Computed values

Compound; Functional; Interatomic distance R(Nb-N) of the newly created bond in the first product [angstrom]; First-product Mayer bond order for the newly created Nb–N bond; Hirshfeld atomic charge of niobium in product 1 [e]; Length of the new hydrogen–iodine bond in the second reaction product [angstrom]; MBO of the newly formed H–I bond in product 2
the gas-phase protolysis NbI5 + (CH3)2NNH2 → Nb(CH3N(CH3)NH)I4 + HI; ωB97X-D3(BJ); 1.90; 1.64; 0.57; 1.61; 0.99